Simulation summary

- ErTiGe (P4/nmm, tetragonal): r²SCAN (remark: metallic, and in good metals electrons carry most of the heat) B/G 1.55, longitudinal wave speed c_L 4.80 km s⁻¹, sound velocity v_T (shear mode) 2.82 km s⁻¹, mean sound velocity v_m 3.13 km s⁻¹, θ_Debye 340 K, theoretical minimum κ_L 0.78 W m⁻¹ K⁻¹
- Ir2HfAl (P4/mmm, tetragonal): r²SCAN density of states at the Fermi energy including spin-orbit interaction 0.24 per eV per atom, cohesive energy E_c including the spin-orbit interaction 6.60 eV/atom